Simulation summary

Compound & Symmetry & Method & E_form [eV/atom] \\
\hline
ordered Rb0.5Na0.5InO2 & R-3m, No. 166 & r²SCAN & -1.8 \\
InGaAs2 & I-42d & r²SCAN+rVV10 & -0.4 \\
HfSn2O4 & P42/mbc, No. 135 & HSE06 & -2.2 \\
Al12C3N8 & R3m, No. 160 & r²SCAN & -1.1 \\
BaCuScTe3 & Cmcm, No. 63 & r²SCAN & -1.4 \\
KGaTi2O6 & C2/c, No. 15 & r²SCAN+rVV10 & -2.9 \\
Ni11Pt20Cu4Au4Zn3 & Cmmm & r²SCAN & -0.2 \\
Hf3Hg2N2 & R-3m, No. 166 & r²SCAN & -1.1 \\
LiCa3PtO6 & R-3c, No. 167 & r²SCAN & -2.3 \\
Ca5Ta4O15 & P-3c1, No. 165 & HSE06 & -3.1 \\
K2H2C(OH)2 & P-1, No. 2 & r²SCAN+rVV10 & -1.0 \\
Ce2Si2S7 & P-1, No. 2 & r²SCAN & -1.5 \\